When interstitial Mg in C (space group Fd-3m) (with the pure elements as reservoirs) is calculated with r2SCAN with HSE06 band edges (remark: a lower state may be missing; not checked against measurements), the midgap formation energy is 17.58 eV and the stable charge state q at midgap EF is 1 e.
We ran B2GP-PLYP-D3(BJ)//ωB97X-D3(BJ) on H atom loss from gaseous GeH2(CO) to form GeH(CO) (remark: not checked against measurements) and found that its bond dissociation energy (BDE) at 0 K is 2.67 eV.